{"compound": "the reaction HCHO* → CH2* + O* on Al-terminated θ-CuAl2(001)", "method": "rev-vdW-DF2", "remark": "this method missed its lab check", "activation barrier from the adsorbed reactant [eV]": 0.67, "energy of the transition state relative to the gas-phase reactant [eV]": -1.87}
{"compound": "H2* → 2 H* on (CH3)3CN-precovered Mo(110) (2.9 (CH3)3CN/nm²)", "system": "A = 1.75 nm²", "method": "optB88-vdW//rev-vdW-DF2", "remark": "not checked against measurements; an adsorbed state may be short-lived; it may split as it lands", "reaction energy (each species adsorbed separately) [eV]": -1.13}
{"compound": "SiH2F adsorbed on Ni/Si-terminated NiSi(111)", "method": "optB88-vdW//rev-vdW-DF2", "remark": "the same calculation in rev-vdW-DF2 missed its lab check", "formation energy (against HF(g), SiH4(g) and H2(g)) [eV]": -2.05}
{"compound": "baddeleyite-type hafnium oxide", "system": "carbon–magnesium complex (C(O)–Mg(Hf)), minimum-energy configuration at every charge state", "method": "HSE06", "remark": "not checked against measurements", "relaxation volume (charge 0) [Å³]": 1.4}
{"compound": "OH-terminated amorphous Al2O3 (7.2 OH nm⁻²)", "system": "reaction Mo(MeCp)(CO)2(NO) → Mo(MeCp)(CO)(NO)* + CO (Mo(MeCp)(CO)2(NO) = dicarbonyl(methylcyclopentadienyl)(nitrosyl)molybdenum) at a full inhibitor layer of aniline (bound by aniline + OH* → C6H6N* + H2O; 4.5 per nm²), supercell area of 1.11 nm²", "method": "rev-vdW-DF2//r2SCAN+rVV10", "remark": "not checked against measurements; a structure isn't fully relaxed; a surface atom is drawn up, over an unknown barrier; from a constrained structure, not a true saddle; one patch of a glass that a learned potential made; the slab has a lower form", "transition-state energy (relative to the separated reactants) [eV]": 5.91, "activation barrier (from the adsorbed state) [eV]": 6.44, "shift of the transition-state energy by the inhibitor (inhibited less uninhibited surface, each at its best site) [eV]": 5.57}
{"compound": "the gas-phase reaction NbF4(NHtBu) → NbF4 + NHtBu", "method": "a collision-limit estimate on r2SCAN-D4//PBE0-D3(BJ)", "remark": "not checked against measurements", "log10 of an upper bound on the high-pressure rate constant in s⁻¹ (200 °C)": -15.4, "log10 of an upper bound on the high-pressure rate constant in s⁻¹ (300 °C)": -9.2, "log10 of an upper bound on the high-pressure rate constant in s⁻¹ (400 °C)": -4.8}
{"compound": "gas-phase dissociative electron attachment e⁻ + WO(OMe) → WO + OCH3⁻", "method": "r2SCAN-D4//ωB97X-D3(BJ)", "remark": "not checked against measurements; a ground state's spin is unsure", "thermochemical threshold energy at 0 K [eV]": 3.33}
{"compound": "H-covered Si(001)-2×1, with one P atom just under the site", "system": "reaction Ge2H6(g) + H* → GeH3* + GeH4(g) (exchange with a surface group; the two bonds swap partners) at a surface Si atom, 2.36 nm² cell", "method": "rev-vdW-DF2//r2SCAN+rVV10", "remark": "not checked against measurements; a lower path may exist; its electronic state is in doubt", "activation barrier (from the adsorbed state) [eV]": 1.85, "transition-state energy (relative to the separated reactants) [eV]": 1.52, "reverse barrier (from the adsorbed products) [eV]": 1.89, "overall barrier (largest rise from any state to a later one, desorption included) [eV]": 1.85}
{"compound": "θ-TaN(0001), with a full layer of NH in the places of the next N", "system": "reaction N-H* + HfCl4 → N-HfCl3* + HCl (first ligand exchange), surface supercell of 0.89 nm²", "method": "rev-vdW-DF2//r2SCAN+rVV10", "remark": "r2SCAN+rVV10 missed its lab check on barriers; its electronic state is in doubt", "activation barrier (from the adsorbed state) [eV]": 0.41, "transition-state energy (relative to the separated reactants) [eV]": -0.69, "reverse barrier (from the adsorbed products) [eV]": 0.53, "overall barrier (largest rise from any state to a later one, desorption included) [eV]": 0.43}
{"compound": "hydroxylated α-cristobalite SiO2(101) (4.9 OH/nm², single silanols)", "system": "etch step (*O)3Si(CF3) + HF(g) → (*O)2SiF(CF3) + *OH (HF breaking the Si-O back bond), in-plane cell area of 1.63 nm²", "method": "r2SCAN+rVV10", "remark": "this method missed its lab check on barriers", "activation barrier (from the adsorbed state) [eV]": 1.41, "transition-state energy (relative to the separated reactants) [eV]": 0.87, "reverse barrier [eV]": 1.28}
{"compound": "gas-phase reaction Pd(CO)3 → Pd(CO)2 + CO", "method": "a collision-limit estimate on ωB97M-V//PBE0-D3(BJ)", "remark": "not checked against measurements", "log10 of an upper bound on the high-pressure rate constant in s⁻¹ (200 °C)": 10.6, "log10 of an upper bound on the high-pressure rate constant in s⁻¹ (300 °C)": 11.8, "log10 of an upper bound on the high-pressure rate constant in s⁻¹ (400 °C)": 12.6}
{"compound": "rock-salt magnesium oxide", "system": "antimony substituting for magnesium (Sb(Mg))", "method": "r2SCAN with HSE06 band edges", "remark": "an unsure finite-size correction; the host's gap may be too narrow", "transition level above valence band (+3/+1) [eV]": 3.04, "transition level below conduction band (+3/+1) [eV]": 3.50}
{"compound": "thermal ALD of Ru on Ru(0001) from RuCp2, then O3, then H2", "system": "doses: 10 Pa for 2 s then 100 Pa for 10 s then 100 Pa for 10 s, with 5 s purges", "method": "a mean-field microkinetic model on optB88-vdW//rev-vdW-DF2 (worse than guessing on published processes)", "remark": "this model missed its lab check; the model has no sink for the precursor's carbon, so any that stays limits growth; no sign that the precursor is stable", "highest temperature of the ALD window (scanned from 50 to 400 °C) [°C]": 400}
{"compound": "rutile TiO2", "space_group": "P42/mnm", "system": "F on O's site next to F on O's site, charge +2, atom: Ti with 5 O at 1.84 to 1.94 Å and 1 F at 2.11 Å, 2.1 Å from the defect", "method": "PBEsol ΔSCF on r2SCAN geometries", "remark": "such values missed their lab check, which had only other elements", "core-level Ti 2p binding-energy shift (relative to the perfect crystal) [eV]": -0.02}
{"compound": "ZnInGaO₄ (zinc indium gallium oxide)", "space_group": "R3m", "system": "erbium-on-indium substitution, ordered structural model, uncharged defect, orientation-averaged", "method": "r2SCAN + T-matrix and Boltzmann transport", "remark": "this method missed its lab check; the real, disordered material conducts heat much less well", "threshold defect concentration (lowering the lattice thermal conductivity at 300 K by 10%) [cm⁻³]": 9.2e+19}
{"compound": "gas-phase bond fission of SiClI3 yielding SiClI2 + I", "method": "r2SCAN-D4//ωB97X-D3(BJ)", "remark": "not checked against measurements", "bond dissociation energy at 0 K [eV]": 2.75}
{"compound": "normal O site near the interface of an amorphous HfO2 film on amorphous InGa3Zn2O8", "system": "2.0 Å into the amorphous HfO2 from interface 1, total charge +1, reaction: O-H → H on another O, sought towards the channel's middle", "method": "r2SCAN + harmonic transition-state theory", "remark": "one path at one site in one model; the products have a lower arrangement; only H's modes are counted; no tunnelling; not checked against measurements", "kinetic isotope effect on the reverse rate, hydrogen over deuterium (at 125 °C)": 3.7, "kinetic isotope effect on the reverse rate, hydrogen over deuterium (at 400 °C)": 2.4}
{"compound": "bimolecular gas-phase exchange Si(OCH3)4 + BH3 → SiH(OCH3)3 + BH2OCH3", "method": "ωB97M-V//ωB97X-D3(BJ)", "remark": "not checked against measurements", "reaction enthalpy at 298 K [kJ/mol]": -32.9, "Gibbs energy of reaction at 100 °C and 1 bar [kJ/mol]": -46.1, "Gibbs energy of reaction at 200 °C and 1 bar [kJ/mol]": -49.9, "Gibbs energy of reaction at 300 °C and 1 bar [kJ/mol]": -53.7, "Gibbs energy of reaction at 400 °C and 1 bar [kJ/mol]": -57.6}
{"compound": "gas-phase ion-pair dissociation e⁻ + BiF3 → BiF2⁺ + F⁻ + e⁻", "method": "B2GP-PLYP-D3(BJ)//ωB97X-D3(BJ)", "remark": "not checked against measurements", "thermochemical threshold energy at 0 K [eV]": 9.71}
{"compound": "PdBe5 intermetallic", "space_group": "F-43m", "system": "at the r2SCAN equilibrium geometry", "method": "PBEsol", "mean Fermi velocity [×10⁵ m/s]": 4.88}
{"compound": "gas-phase ion-pair dissociation e⁻ + CFI2 → CFI⁺ + I⁻ + e⁻", "method": "ωB97M-V//ωB97X-D3(BJ)", "remark": "not checked against measurements", "thermochemical threshold energy at 0 K [eV]": 7.74}
{"compound": "H at the coincidence interface of Rh(111) with bcc Ta(110)", "system": "one solute atom per 0.75 nm², matched at 6:5 surface cells, rotated by 19.5°, Ta strained by -0.4% and -2.4%", "method": "r2SCAN", "remark": "this method missed its lab check; an idealized interface, with no sites tried inside the Ta; the host has moments that may be an artifact; the conductor would break within itself first", "Rice-Wang change in the work of separation per solute atom (negative if embrittling) (solute on the Rh fracture surface) [eV]": -0.71, "change in the work of separation per area (solute on the Rh fracture surface) [J/m²]": -0.15}
{"compound": "3C-SiC", "space_group": "F-43m", "system": "Mo on Si's site, charge +2", "method": "HSE06 (partly with r2SCAN force constants) + T-matrix", "remark": "not checked against measurements; the defect's scattering is probably a little low; a weak resonance can come from the cell's size; from a small supercell, whose images affect the defect strongly", "resonant phonon-scattering frequency [THz]": 5.4}
{"compound": "Hf0.5Zr0.5O2:Mg (6.25 cat%) in the monoclinic P21/c phase with compensating V_O on 3.12% of sites", "system": "on a (001) polar-phase template at 0% epitaxial strain, in its own energetically favored orientation, one Hf15Zr15Mg2O62 quasirandom configuration", "method": "PBEsol", "remark": "not checked against measurements", "computed band gap (counting any defect levels) [eV]": 3.68}